Compound	Case	Method	Remark	Result
TiSi<sub>2</sub>(131) surface step CH<sub>3</sub>NCH(ad) → CH<sub>3</sub>NC(ad) + H(ad) (Strukturbericht C54, Si/Ti-terminated, cell edges a < b < c)	-	RPBE//rev-vdW-DF2	-	E<sub>a</sub> from the adsorbed reactant 0.71 eV
the reaction CF2* → CF* + F* on Cu(111)	-	optB88-vdW//rev-vdW-DF2	the same calculation in rev-vdW-DF2 missed its lab check	E<sub>a</sub> from the adsorbed reactant 0.67 eV
CHCC* → CH* + C2* on Al/Ir-terminated IrAl(110)	-	optB88-vdW//rev-vdW-DF2	the same calculation in rev-vdW-DF2 missed its lab check	E<sub>a</sub> from the adsorbed reactant 0.95 eV
reaction cyclo[C(CH)CCHCHCH]* → cyclo[CCCHCHCH]* + CH* on Al/Sc-terminated Al3Sc(111)	-	r²SCAN+rVV10//rev-vdW-DF2	the same calculation in rev-vdW-DF2 missed its lab check	E<sub>a</sub> from the adsorbed reactant 1.21 eV
the reaction cyclo[CH(O)CH2CH2CHCHCH]* → cyclo[CCHCH(O)CH2CH2CH]* + H* on W(110)	-	optB88-vdW//rev-vdW-DF2	the same calculation in rev-vdW-DF2 missed its lab check	E<sub>a</sub> from the adsorbed reactant 0.47 eV
Al(C<sub>2</sub>H<sub>5</sub>)F* → AlF* + C<sub>2</sub>H<sub>5</sub>* on Al/Rh-terminated RhAl(110)	-	RPBE//rev-vdW-DF2	-	E<sub>a</sub> from the adsorbed reactant 0.83 eV
surface reaction CF(a) → C(a) + F(a) on the Rh(211) facet	-	r²SCAN+rVV10//rev-vdW-DF2	the same calculation in rev-vdW-DF2 missed its lab check; the slab's lower magnetic state isn't used	E<sub>a</sub> from the adsorbed reactant 0.70 eV
the reaction HCO* → CO* + H* on Mo(110)	-	RPBE//rev-vdW-DF2	-	E<sub>a</sub> from the adsorbed reactant 0.53 eV
decomposition CHCHCHC* → CCHCHC* + H* over Al-terminated γ-TiAl(110)	-	rev-vdW-DF2	this method missed its lab check	E<sub>a</sub> from the adsorbed reactant 0.61 eV
the reaction Mo(CH3C(CH2)(CH3)N)* → Mo* + CH3C(CH2)(CH3)N* on Mo/Si-terminated tetragonal MoSi2(110)	-	optB88-vdW//rev-vdW-DF2	the same calculation in rev-vdW-DF2 missed its lab check; the saddle has no imaginary mode on a rigid slab	E<sub>a</sub> from the adsorbed reactant 1.03 eV
reaction AlH(acac)* → Al(acac)* + H* on Al/Ni-terminated NiAl(110)	acac: acetylacetonate	rev-vdW-DF2	this method missed its lab check	E<sub>a</sub> from the adsorbed reactant 0.13 eV
reaction SiF<sub>2</sub>CH<sub>3</sub>* → SiFCH<sub>3</sub>* + F* on Ru/Si-terminated CsCl-type RuSi(110)	-	r²SCAN+rVV10//rev-vdW-DF2	the same calculation in rev-vdW-DF2 missed its lab check	E<sub>a</sub> from the adsorbed reactant 0.92 eV
transfer of one oxygen atom from HCHO* to the surface, leaving CH<sub>2</sub>*, on Ru(0001) initially covered with 1.9 EtCp groups/nm²	surface cell area 1.59 nm²	optB88-vdW//rev-vdW-DF2	the same calculation in rev-vdW-DF2 missed its lab check on clean surfaces' barriers	E<sub>a</sub> from the adsorbed reactant 0.91 eV; reverse activation barrier from the separately adsorbed products 1.83 eV
decomposition of surface-bound OBO to surface-bound BO and oxygen adatom on Ir(211)	-	rev-vdW-DF2	this method missed its lab check; the barrier may be too low, as DFT didn't follow the whole path	E<sub>a</sub> from the adsorbed reactant 1.07 eV
cleavage of hydrogen from surface-bound CH<sub>3</sub>NCH<sub>2</sub>, with CH<sub>3</sub>NCH and H both staying adsorbed, on Mo<sub>3</sub>Si(110) terminated by silicon	-	r²SCAN+rVV10//rev-vdW-DF2	the same calculation in rev-vdW-DF2 missed its lab check	E<sub>a</sub> from the adsorbed reactant 0.82 eV; transition-state energy relative to the gas-phase reactant -0.92 eV
the reaction CH2CCH* → CH2CC* + H* on Mo/N-terminated β-Mo2N(001)	-	r²SCAN+rVV10//rev-vdW-DF2	the same calculation in rev-vdW-DF2 missed its lab check; the program warned about an electronic state	E<sub>a</sub> from the adsorbed reactant 0.24 eV